First-principles data

Crystal  Symmetry  Case  Functional  Remark  Result
cubic CaLaZnIn  F4̄3m, no. 216  -  r²SCAN+SOC  -  density of states within about 0.2 eV of the Fermi level 0.441 states/eV per atom; mean Fermi velocity 4.730 10⁵ m/s
tetragonal FePb₂  I4/mcm, no. 140  -  hybrid DFT (HSE06)  doubtful  elastic constant C44 17.78 GPa; Poisson's ratio (Hill average) 0.304; longitudinal speed of sound in a polycrystal 2.751 km/s; transverse speed of sound in a polycrystal 1.461 km/s; elastic Debye temperature 169.4 K
monoclinic ScInS₃  P2₁/m, no. 11  uniaxial strain ∥ [010]: -0.75%  HSE06+D3  -  longest distance from In to its first shell of neighbours 2.573 Å; mean transverse strain 0.161 %
RbLiCdO2  C2/m  +1% biaxial strain in the (001) plane  DFT-PBEsol  -  lowest optical phonon at the zone centre (negative if imaginary) 50.07 cm⁻¹; mean electronic relative permittivity 3.952; long-wavelength refractive index (mean over directions) 1.988
HfCuSn  F-43m  -  optB88-vdW  -  lowest optical phonon at the zone centre (negative if imaginary) 149.6 cm⁻¹
tetragonal MgHfN₂  I4̄2d, no. 122  -  DFT (r2SCAN)  -  lowest optical phonon at the zone centre (negative if imaginary) 163.4 cm⁻¹; mean electronic relative permittivity 5.303; long-wavelength refractive index (mean over directions) 2.303; birefringence (extraordinary less ordinary index) 0.096
tetragonal CuPt₄  I4/m, no. 87  biaxial ε_∥ = +1.6%, (001) plane  MEAM (force field)  -  lowest optical phonon at the zone centre (negative if imaginary) 93.58 cm⁻¹
trigonal CsK₂ScP₂O₈  P3̄m1, no. 164  uniaxial strain ∥ [112̄0]: +2.4%  DFT (r2SCAN)  -  computed band gap 4.6 eV
monoclinic LaY₃Rh₄  Cm, no. 8  -  DFT-PBEsol  -  longitudinal speed of sound in a polycrystal 4.098 km/s; transverse speed of sound in a polycrystal 1.852 km/s; elastic Debye temperature 225.5 K
monoclinic BaSr₃AsSbBr₂  Pm, no. 6  -  DFT (r2SCAN)  -  density 4.287 g/cm³; mean distance to the nearest neighbour 3.184 Å; lattice constant a 8.022 Å; lattice constant b 4.721 Å; lattice constant c 8.315 Å; β of the conventional cell 111.4 °
rhombohedral PbSi₃Ge₄  R3m, no. 160  -  DFT (r2SCAN)  -  volume 24 Å³ per atom
monoclinic In₂Ga₅N₄As₃  Cm, no. 8  -  hybrid DFT (HSE06)  -  density of states within about 0.4 eV of the Fermi level 0.040 states/eV per atom
trigonal MgHgTe₂  P3m1, no. 156  -  rev-vdW-DF2  doubtful: the gap is so narrow that the bands may be inverted  electron effective mass 0.03 electron masses
monoclinic AsSAt  P2₁/m, no. 11  -  DFT (LDA)  -  bulk modulus 23 GPa
trigonal Mg₂HgZn₃Se₆  P3m1, no. 156  -  N12-SX  -  computed smallest direct gap 1.432 eV
MnRh2Al3  P4/mmm  on the lattice of MnCo2Al3  DFT-PBEsol  -  magnetic moment 0.2 μB per atom
triclinic Hg₂MnZnS₂Se₂  P1, no. 1  -  DFT (r2SCAN)  -  magnetic moment 0.0 μB per atom
orthorhombic BaCu₄As₂  Cmmm, no. 65  under 15 GPa pressure  DFT-PBEsol  -  lowest optical phonon at the zone centre (negative if imaginary) 49.88 cm⁻¹
tetragonal Ta₃Cr  P4/mmm, no. 123  -  DFT-PBEsol  -  lowest optical phonon at the zone centre (negative if imaginary) 93.62 cm⁻¹
trigonal ScPd₂InGa₂  P3̄m1, no. 164  -  DFT-PBEsol  -  bulk modulus 109 GPa
orthorhombic VRuNiAu  Pmmm, no. 47  -  DFT-PBEsol  without LO-TO splitting  highest zone-center phonon 243 cm⁻¹
tetragonal LaSc₂O₄I  P4/mmm, no. 123  -  SCAN  doubtful: the cell isn't fully relaxed  computed band gap 2.0 eV
hexagonal CaAgSb  P6₃mc, no. 186  -  DFT (r2SCAN)  without LO-TO splitting  highest zone-center phonon 218 cm⁻¹
hexagonal Sc₂N  P6₃mc, no. 186  -  PET-OMAD-S (machine-learned potential)  -  volume 16 Å³ per atom